Calculated properties

ordered AlAs0.5P0.5 [Pmmn, orthorhombic] ((4+4) SL) was studied in PBE, where its average distance d_avg from As to the 6 nearest atoms equals 2.649 angstrom.